Computed values

When monoclinic Br4 Rb2 Zn1 in P2<sub>1</sub>/m, #11 is calculated with HSE06, the theoretical band gap is 4.9 eV.

We ran HSE06 on LiLu2O2(BO3) in Pbam and found that its theoretical band gap is 5.5 eV.

We ran HSE06 on orthorhombic As1 Cd1 in Pbca, #61 and found that its theoretical band gap is 0.6 eV.

When rhombohedral Er4 F21 I1 Na3 O3 Rb7 in R3m, #160 is calculated with r2SCAN+rVV10 (remark: 4f levels left out), the theoretical band gap is 5.4 eV.

When orthorhombic Ir2 Ru1 in Pnma, #62 is calculated with HSE06, the theoretical band gap is 0.0 eV.

We ran HSE06 on KLuO2 in R-3m and found that its theoretical band gap is 5.5 eV.

When Y4AsTe3 in Pm-3m is calculated with r2SCAN+rVV10, the theoretical band gap is 0.0 eV.

We ran an optimally tuned hybrid with spin-orbit coupling on tetragonal Au1 Cu2 Ta1 Te4 in P-42m, #111 and found that its theoretical band gap is 1.4 eV.